Calculated properties

Q: What does r2SCAN give for the (001) facet of cubic KF in No. 225 (16.3-Å-thick slab)?
A: The computed energy band gap is 6.00 eV.
In experiments on bulk KF (NaCl structure, Fm-3m), the band gap is 11.0 eV (approximate value).

Task: estimate the GFN1-xTB (tight binding) result for SiGe in Ama2.
Answer: computed energy band gap 0.18 eV
When Si0.5Ge0.5 (alloy, amorphous) is measured, the optical gap is 1.45 eV (film, hydrogenated a-Si,Ge:H, about 50 at.% Ge, glow discharge, Tauc plot).

Task: estimate the RPBE result for the (111) surface of Ru3Sb in Pm-3m (9.0 Å film).
Answer: computed energy band gap 0.00 eV

Task: estimate the HSE03 result for the (11-20) surface of In2NP in P3m1 (9.7 Å film).
Answer: computed energy band gap 0.57 eV